Computed values

B located at the Σ7 (321)[-111] symmetrical tilt grain boundary in body-centred cubic W, one solute atom per 0.94 nm² by r2SCAN (remark: not checked against measurements) -> E<sub>FS</sub>^seg (interstitial site in bulk W, solute unmoved by the cleavage, negative = binding) -2.71 eV